Calculated properties

r²SCAN predicts that rhombohedral Li$_{3}$PtRh$_{3}$O$_{8}$ (space group R-3m) has an ab-plane effective electron mass of 1.1 m_0 and a conduction-band effective mass along c of 1.5 m_0.
r²SCAN+rVV10 predicts that monoclinic Ba$_{3}$Ag$_{2}$As$_{4}$ (space group C2/m) has a reflectance at 450 nm of 38 %, a reflectance at 550 nm of 36 %, a reflectance at 633 nm of 36 % and a reflectance at 650 nm of 36 %.
r²SCAN+rVV10 predicts that triclinic C$_{11}$H$_{14}$N$_{2}$OS (space group P-1) has a valence-band separation E$_{v1}$ − E$_{v2}$ of 0.08 eV.
r²SCAN+rVV10 predicts that orthorhombic Cs$_{2}$AgVSe$_{4}$ (space group Fddd) has an a-axis hole effective mass of 0.68 m_0, a b-axis hole mass m$_{h}$,b of 2.0 m_0 and a hole effective mass along the c axis of 12 m_0.
r²SCAN predicts that orthorhombic La$_{3}$CuO$_{2}$Se$_{3}$ (space group Pnma) has an a-axis hole effective mass of 0.26 m_0, a hole effective mass along the c axis of 1.8 m_0 and a b-axis hole mass m$_{h}$,b of 2.2 m_0.
HSE gives trigonal Na$_{2}$GdF$_{6}$ (space group P321) a calculated E$_{g}$ of 0.50 eV.
r²SCAN predicts that hexagonal Y$_{2}$SnN (space group P6$_{3}$/mmc) has a ρλ along the worst axis of 102 ×10⁻¹⁶ Ω m².
r²SCAN predicts that Ag7Zn2GaSn2 (space group Cmmm) has a ρλ along the worst axis of 14.7 ×10⁻¹⁶ Ω m².
r²SCAN predicts that Pd8AlGe2 (space group C2/m) has a Bader partial charge averaged over Pd sites of -0.37 e, a Bader partial charge averaged over Al sites of 1.91 e and a Bader partial charge averaged over Ge sites of 0.53 e.
r²SCAN predicts that Ca3Au4In7 (space group C2/m) has a formation energy per atom of -0.58 eV per atom.
r²SCAN+rVV10 predicts that tetragonal AgAuIn$_{2}$Se$_{4}$ (space group I-42m) has an occupation n_4d per Ag atom of 9.8, a barycentre of the filled part of the Ag 4d band referenced to the Fermi energy of -3.62 eV, an occupation n_5d per Au atom of 9.7, a barycentre of the filled part of the Au 5d band referenced to the Fermi energy of -3.25 eV, an occupation n_5s per In atom of 1.0 and a barycentre of the filled part of the In 5s band referenced to the Fermi energy of -6.56 eV.
r²SCAN+rVV10 shifted to the HSE06 gap gives Rb3KAu2Sb2 (space group Pm) a static refractive index n(0) of 2.68, an electronic dielectric constant of 7.20, an index of refraction n for 589 nm light of 3.43, a birefringence Δn at long wavelengths of 0.560, an optical birefringence at 589 nm of 1.056 and an E$_{onset}$ (direct absorption, α = 1/μm) of 1.99 eV.